UPO4Cl in Cmcm; MS-PBEl (remark: doubtful: it includes the strain energy of another functional's geometry); ΔH_f -2.40 eV atom⁻¹